First-principles data

Calculations on InCrS2 (indium chromium sulfide) (Cm, no. 8) with r2SCAN yield a ratio of bulk to shear moduli (K/G) of 1.42, a longitudinal sound velocity of 3.45 km s⁻¹, a transverse speed of sound of 2.08 km s⁻¹, a mean acoustic wave velocity of 2.30 km s⁻¹, a Debye temp. of 245 K and a κL,min of 0.54 W m-1 K-1.
Calculations on Sr2MgIn8 (P4/mmm) with r2SCAN yield a product of resistivity and electron mean free path along the least favourable axis of 15.9 ×10⁻¹⁶ Ω m².
With r2SCAN, we obtain for LaMgPd2P2 (P-3m1) a principal component of the electric field gradient at the lanthanum site of 0.67 ×10²¹ V/m², a La quadrupolar asymmetry parameter ηQ of 0.00, an absolute value of the nuclear quadrupole coupling constant of lanthanum of 3.34 MHz, a frequency of the uppermost La NQR line of 0.716 MHz, a principal component of the electric field gradient at the magnesium site of 0.25 ×10²¹ V/m² and a Mg quadrupolar asymmetry parameter ηQ of 0.00.
With r²SCAN+rVV10 shifted to the HSE06 gap, we obtain for CaI2N2 (C2/m, no. 12) a principal index of refraction at λ = 589 nm with vibration direction 6° from c of 1.76, a n (E ∥ b, λ = 589 nm) of 1.80 and a principal refractive index at 589 nm (axis close to the bc-plane normal) of 1.85.
With r²SCAN+rVV10 shifted to the HSE06 gap, we obtain for PtBr (platinum bromide) (R-3m, no. 166) a zero-frequency electronic refractive index of 3.85, a high-frequency dielectric constant of 14.8, a real part of the complex refractive index at 589 nm of 4.33, a birefringence in the long-wavelength limit of 0.586, an optical birefringence at 589 nm of 0.288 and a direct absorption onset at α = 1 μm⁻¹ of 1.37 eV.
Calculations on BTe2Ti4 (I4/m, no. 87) with r2SCAN yield a shear modulus of elasticity of 52.0 GPa, a Young's modulus (Y) of 129 GPa, a lateral contraction ratio ν of 0.24, a mass per unit volume of 6.10 g/cm^3, a B of 80.3 GPa and a universal anisotropy factor AU of 0.18.
With r2SCAN, we obtain for Hf4IrPd (P4/mcc) a dNN(Hf–Ir) of 2.76 Å and a shortest Pd–Pd bond length of 2.78 Å.
Calculations on intermetallic Nb5In (P4/mmm, no. 123) with r2SCAN yield a shortest Nb–Nb bond length of 2.82 Å and a dNN(Nb–In) of 2.96 Å.
With r²SCAN+rVV10, we obtain for C12H10Br2N2 (P2_1/c, no. 14) an effective electron mass at 17° to the [101] direction of 0.77 m_e, an electron effective mass along the b axis of 1.1 m_e and an effective electron mass at 22° to the [10−1] direction of 20 m_e.
With r²SCAN+SOC, we obtain for Ti2CoRhSb2 (titanium cobalt rhodium antimonide) (Pm, no. 6) a VB spin splitting of 0.00 meV, a SOC-induced conduction-band spin splitting of 0.00 meV and a coefficient α of the linear-in-k spin splitting in the conduction band of 0.06 eV Å.
Calculations on YRu2Ga2C (yttrium ruthenium gallium carbide) (P4/mmm, no. 123) with r2SCAN yield a color coordinate L* of 74, a CIELAB a* (+ red, − green) of 3, a b* value of 6 and a C* of 7.
Calculations on Co2PaOsO8 (Cmmm) with r²SCAN+U yield a dNN(Os–O) of 1.82 Å, a dNN(Co–O) of 2.00 Å and a dNN(Pa–O) of 2.01 Å.
Calculations on TlPb2YBr8 (P2/m) with r²SCAN+rVV10 shifted to the HSE06 gap yield a zero-frequency electronic refractive index of 2.06, a high-frequency dielectric constant of 4.25, a real part of the complex refractive index at 589 nm of 2.15, a birefringence in the long-wavelength limit of 0.053, an optical birefringence at 589 nm of 0.055 and an Abbe number Vd of 16.
With r2SCAN, we obtain for SrCaGa2Sn2 (P63/mmc) a bare Drude plasma energy of 2.43 eV, a smallest principal value of unscreened ħω_p of 1.93 eV, a first (lowest) plasmon energy of 12.34 eV, a threshold photon energy ħω_ib for interband absorption of 0.41 eV, an opaque-surface solar absorptance α_sol of 48 % and a visible transmittance T_vis at a film thickness of 10 nm of 19 %.
Calculations on MgCd2S3 (magnesium cadmium sulfide) (Cmc2_1, no. 36) with HSE06 yield a calculated band gap of 2.94 eV.
Calculations on MgAuIn (P-62m) with r2SCAN yield a spectral position of the reflectivity minimum of 640 nm and a reflectivity at the bottom of the spectral dip of 64 %.
With r2SCAN, we obtain for Ba2LaOsO6 (C2/m) a ΔEf of -2.68 eV atom⁻¹.
With r2SCAN, we obtain for intermetallic TaFe4Sn (F-43m, no. 216) (remark: metallic, and in good metals electrons carry most of the heat) a ratio of bulk to shear moduli (K/G) of 1.98, a longitudinal sound velocity of 5.27 km s⁻¹, a transverse speed of sound of 2.90 km s⁻¹, a mean acoustic wave velocity of 3.23 km s⁻¹, a Debye temp. of 399 K and a κL,min of 1.1 W m-1 K-1.
With r²SCAN+rVV10, we obtain for C13H15NO2 (P-1, no. 2) a bulk elastic modulus of 14 GPa.
Calculations on Mn5CrO12 (manganese chromium oxide) (C2/m, no. 12) with r²SCAN+U+rVV10 yield a 46 component of the elastic stiffness tensor in Voigt notation of -3.4 GPa.
With r²SCAN+U, we obtain for CaMoO6Sb (C2/c, no. 15) a principal component of the electric field gradient at the calcium site of 2.01 ×10²¹ V/m², a Ca quadrupolar asymmetry parameter ηQ of 0.73, an absolute value of the nuclear quadrupole coupling constant of calcium of 1.98 MHz, a frequency of the uppermost Ca NQR line of 0.400 MHz, a principal component of the electric field gradient at the molybdenum site of 7.66 ×10²¹ V/m² and a Mo quadrupolar asymmetry parameter ηQ of 0.38.
Calculations on CaVNiAs2 (calcium vanadium nickel arsenide) (I-4m2, no. 119) with r2SCAN (remark: metallic, and in good metals electrons carry most of the heat) yield a ratio of bulk to shear moduli (K/G) of 2.85, a longitudinal sound velocity of 4.42 km s⁻¹, a transverse speed of sound of 2.16 km s⁻¹, a mean acoustic wave velocity of 2.43 km s⁻¹, a Debye temp. of 274 K and a κL,min of 0.70 W m-1 K-1.
Calculations on P4S6 (P2_1/m, no. 11) with r²SCAN+rVV10 yield a 46 component of the elastic stiffness tensor in Voigt notation of 3.3 GPa.
Calculations on Sr4GaSb4 (strontium gallium antimonide) (P4_2/nmc, no. 137) with r²SCAN+rVV10 yield a color coordinate L* of 63, a CIELAB a* (+ red, − green) of -3, a b* value of -2 and a C* of 4.
With r²SCAN+rVV10, we obtain for Ba4PbS5 (barium lead sulfide) (I4, no. 79) an n-type DOS effective mass of 0.99 m_e, an effective DOS Nc (T = 300 K) of 2.5e+19 per cm³, an energy separation between the two lowest conduction bands of 0.37 eV, a hole eff. mass of 1.5 m_e, a density of states effective mass of holes of 6.6 m_e and an effective density of states in the valence band at 300 K of 4.2e+20 per cm³.
Calculations on intermetallic Y2CoNiZn (Imm2, no. 44) with r2SCAN yield a volume dependence of the magnetic moment, ∂ln m/∂ln V of 2.46 and a B of 87.5 GPa.
With r2SCAN, we obtain for Ni3Zn2As (nickel zinc arsenide) (R-3m, no. 166) a bare Drude plasma energy of 4.70 eV, a smallest principal value of unscreened ħω_p of 3.47 eV, a first (lowest) plasmon energy of 17.84 eV, a negative of the ratio of the real to the imaginary part of the permittivity at 633 nm of 0.34, an opaque-surface solar absorptance α_sol of 40 % and a visible transmittance T_vis at a film thickness of 10 nm of 29 %.
With r2SCAN, we obtain for intermetallic Fe2RhCu (P4/mmm, no. 123) a ΔEf of -0.04 eV atom⁻¹.
With r2SCAN, we obtain for ErFe6Ge6 (erbium iron germanide) (P6/mmm, no. 191) an average volume of erbium atoms by Bader partitioning of 14.3 Å³, an average volume of iron atoms by Bader partitioning of 11.7 Å³ and an average volume of germanium atoms by Bader partitioning of 16.6 Å³.
With r2SCAN, we obtain for KCuZrS3 (Cmcm) an absolute value of the nuclear quadrupole coupling constant of copper of 3.75 MHz, a frequency of the uppermost Cu NQR line of 1.89 MHz, a principal component of the electric field gradient at the zirconium site of 2.64 ×10²¹ V/m², a Zr quadrupolar asymmetry parameter ηQ of 0.11, an absolute value of the nuclear quadrupole coupling constant of zirconium of 11.3 MHz and a frequency of the uppermost Zr NQR line of 3.37 MHz.
With r²SCAN+SOC, we obtain for MnPdPtCu (F-43m) a magnetic anisotropy constant K of 1.80 MJ/m³ and a magnetic anisotropy ΔE of 0.63 meV per magnetic atom.
Calculations on K2Y2USe6 (potassium yttrium uranium selenide) (C2/m, no. 12) with r²SCAN+rVV10 yield a largest sphere-integrated spin magnetisation of 2.00 μB.